{"formula": "ZrPd7", "sg": "Fm-3m", "case": "at 3 GPa", "xc": "SevenNet-l3i5 (machine-learned potential)", "cell volume per atom [Å^3/atom]": 15.7}
{"formula": "Ba1 Sn2 Te3", "sg": "P-3m1, no. 164", "case": "P3m1 order with 33% unlike pairs", "xc": "PBEsol", "orientationally averaged effective hole mass (harmonic average) [m0]": 0.202, "total energy minus that of the P-3m1 configuration in which 33% of pairs are unlike [meV/atom]": -1.873}
{"formula": "CrCoF6", "sg": "R-3", "xc": "WC", "average DOS within approximately ±0.2 eV of the Fermi level [states/eV per atom]": 0.691, "spin polarization ratio near the Fermi energy [%]": -100, "largest atomic spin magnetic moment [μB]": 2.881}
{"formula": "Cd1 Mg7 S6 Se2", "sg": "P3m1, no. 156", "xc": "MACE-MPA-0 (machine-learned potential)", "elastic stiffness coefficient c44 [GPa]": 15.69, "Poisson's ratio from the Hill-averaged bulk and shear moduli": 0.346, "longitudinal sound speed in the polycrystalline material [km s⁻¹]": 5.324, "aggregate shear-wave velocity VS [km s⁻¹]": 2.582, "Debye temperature from elastic constants [K]": 297.0}
{"formula": "Pt4 S1 Se6 Te1", "sg": "P3m1, no. 156", "xc": "rVV10", "elastic stiffness coefficient c33 [GPa]": 41.45, "elastic stiffness coefficient c44 [GPa]": 26.18, "Poisson's ratio from the Hill-averaged bulk and shear moduli": 0.264}
{"formula": "TaTiMn4B2", "sg": "Amm2", "case": "+2.4% uniaxial strain along [100], other dimensions held", "xc": "PBEsol", "calculated band gap [eV]": 0.00}
{"formula": "Hf2 Pt1 W1", "sg": "P4/mmm, no. 123", "xc": "BEEF-vdW", "Debye temperature from elastic constants [K]": 257.2}
{"formula": "Mg3 P4 Zn3", "sg": "P-43m, no. 215", "xc": "r2SCAN", "cell volume per atom [Å^3/atom]": 19.4}